First-principles data

Crystal	Space group	System	Theory	Remark	Result
baddeleyite-type hafnium oxide	-	Ti on the Hf site (Ti_Hf)	r2SCAN with HSE06 band edges	further charges may be stable	zero-phonon transition energy for hole capture by the q = -1 defect 3.93 eV; dFC (hole capture, initial charge state -1) 0.89 eV; ⟨ħω⟩ (h⁺ capture, initial q = -1) 72 meV; S (Huang–Rhys, lower bound) for h⁺ capture at q = -1 12.4; classical barrier for nonradiative hole capture in charge state -1 2.57 eV; PL band maximum ħω_max for radiative capture of a VBM hole in charge state -1 3.04 eV
C₁₆H₁₂MnN₂O₄	No. 2	(011) face, outermost layer NH, subsurface H (out of CH), C, C, 2 C (out of C₂H) and H, from the bulk band edges	HSE06	-	conduction band minimum below the vacuum level 4.16 eV
Au₅Sn	No. 155	(112̄0) face, outermost layer 3 Au, subsurface Au₂Sn	r2SCAN	-	workfunction 5.04 eV
ordered Mg₀.₇₅Zn₀.₂₅O	No. 8	Zn vacancy defect (Vac_Zn)	HSE06	-	(-1/-2) double acceptor level above the valence band 2.09 eV; (-1/-2) double acceptor level below the conduction band 2.23 eV
inverse spinel nickel gallate	No. 74	(011) face, outermost layer half a layer of Ni₂Ga, subsurface O, from the bulk band edges	HSE06	-	conduction band minimum below the vacuum level 2.63 eV
GaP (gallium phosphide)	-	migration of the Zr interstitial, zinc-blende, neutral charge state, unpaired electrons: 2	r2SCAN	-	migration energy barrier for 3D percolation 1.48 eV
Ag₂InGaTe₄	No. 82	Sn on the In site (Sn_In)	r2SCAN+rVV10 with HSE06 band edges	-	unpaired-electron count n_unp at a net charge of +1 0.00; unpaired-electron count n_unp at a net charge of 0 1
rutile (titanium dioxide)	-	Ta on the Ti site (Ta_Ti)	HSE06	further charges may be stable	(+1/0) donor level above the valence band 3.13 eV; (+1/0) donor level below the conduction band 0.27 eV